Simulation summary

At the r²SCAN+rVV10 level, the reaction N-H* + MoO2Br2 → N-MoO2Br* + HBr at a full inhibitor layer of acetic acid (bound by AcOH + NH2* → C2H3O2* + NH3; 4.3 per nm²), less one molecule per cell, on NH2/NH-terminated amorphous Si3N4 (4.3 NH2/nm², 4.3 NH/nm²) (simulation cell cross-section 1.16 nm²) (remark: one patch of a glass that a learned potential made; the slab has a lower form) shows a Bader net atomic charge of the reacting N at the saddle point of -1.97 e, a Bader net atomic charge of the reacting H at the saddle point of 0.29 e, a Bader net atomic charge of the reacting Mo at the saddle point of 2.51 e and a Bader net atomic charge of the reacting Br at the saddle point of -0.38 e.